First-principles data

## 2H-molybdenum disulfide (P63/mmc, no. 194), nitrogen-hydrogen pair (N_S–H_i), 2H polytype, at the measured lattice, charge 0, atom: Mo with 1 N at 2.09 Å and 5 S at 2.40 to 2.41 Å, 2.1 Å from the defect
r2SCAN ΔSCF results
remark: such values missed their lab check, which had only other elements
EB(Mo 3d) − EB(Mo 3d, perfect crystal): 0.07 eV
initial-state Mo 3d binding-energy shift with respect to the pristine crystal: 0.06 eV
screening contribution to the Mo 3d binding-energy shift with respect to the pristine crystal: 0.01 eV